First-principles data

crystal & symmetry & method & ΔH_f [eV/atom] \\
\hline
AuHgAgS2 & P-1, triclinic & r2SCAN+rVV10 & -0.2 \\
GaNaGe & P4/nmm, tetragonal & DFT-r2SCAN & -0.2 \\
Ca2ZnP2 & Pmmn & DFT-r2SCAN & -1.1 \\
Mo3TiCs2O12 & R3, rhombohedral & BEEF-vdW & -2.2 \\
FeMnSi & P-3m1, trigonal & DFT-r2SCAN & -0.3 \\
ordered BaCd0.5Zn0.5O2 & Cm, monoclinic & DFT-r2SCAN & -2.1 \\
Mg7Sr2LiP2 & P4/nmm, tetragonal & DFT-r2SCAN & -0.5 \\
AlCaGe & P-6m2, hexagonal & r2SCAN+rVV10 & -0.5 \\